Calculated properties

Compound & Symmetry & Theory & Bulk modulus K [GPa] \\
\hline
HgPbS$_{2}$Sn$_{4}$Te$_{4}$ & No. 8 & DFT-r2SCAN & 21 \\